We ran HSE06+D3(BJ) on TaWSSe3 (P3m1) and found that its density of states N(E) averaged over approximately EF ± 0.2 eV is 0.350 states/eV per atom, its G_VRH is 45.75 GPa, its Young's modulus (Voigt–Reuss–Hill average) is 112.2 GPa, its stiffness matrix element C11 is 215.7 GPa, its stiffness matrix element C12 is 53.42 GPa and its stiffness matrix element C13 is 12.89 GPa.
When 2H-tantalum disulphide (+3% uniaxial strain along [1-100]) is calculated with rev-vdW-DF2, the density of states N(E) averaged over approximately EF ± 0.2 eV is 0.807 states/eV per atom, the strain-induced change in total energy is 9.605 meV/atom and the uniaxial stress (tension positive) is 5.343 GPa.